* monoclinic magnesium sesquicarbide (Mg2C3) (C2/m, #12): hybrid DFT (HSE06) heat of formation 0.18 eV atom⁻¹ [measured: Mg2C3 (Pnnm): formation enthalpy 79.5 kJ/mol (298 K)]
* orthorhombic tin antimonide (SnSb) (Pmma, #51), 1 + 1 superlattice: DFT (r2SCAN) (remark: doubtful: the k-mesh, or the interpolation on it, may be too coarse) lattice parameter along the a axis 6.008 Å, b 5.908 Å, lattice parameter c 3.203 Å
* monoclinic Ti-Ga-Cu-Zn compound Ti4GaCuZn6 (P2/c, #13), 2 + 2 superlattice: hybrid DFT (HSE06) theoretical energy band gap 0.00 eV
* trigonal ordered Hf0.5Ti0.5Br3 (P-31m, #162): r2SCAN+D3(BJ) mean density of states in a window of roughly ±0.4 eV centred on E_F 0.411 states/eV per atom